[r²SCAN] ordered SnSe0.75Te0.25 (Cmmm), -2.4% biaxial strain in the (010) plane: longest Se bond length in the first coordination shell = 3.066 Å, out-of-plane strain ε⊥ for the (010) orientation = 0.368 %